Calculated properties

Calculations on polar orthorhombic (Pca21) Hf0.5Zr0.5O2 with C on 1.56% of the anion sites and compensating vacancies on 1.56% of the O sites (stress-free, one quasi-random Hf16Zr16CO62 cell, lowest unconstrained path found for polarization reversal in 32 formula units) with r2SCAN (remark: not checked against measurements) yield a switching barrier of 30.9 meV per formula unit. With r2SCAN, we obtain for HfO₂ in the polar orthorhombic Pca2_1 structure with Y replacing 6.25% and Gd replacing 6.25% of the cations, charge-balanced by vacancies on 3.12% of the O sites (zero external stress, single Hf₂₈Y₂Gd₂O₆₂ SQS cell, concerted ferroelectric switching via tetragonal geometry) (remark: not checked against measurements) a switching barrier of 44.8 meV per formula unit, an energy of the reversed state relative to the start, with the dopants left in place of 37.2 meV per formula unit and a spontaneous polarization (half the charge switched along c) of 36.9 μC/cm².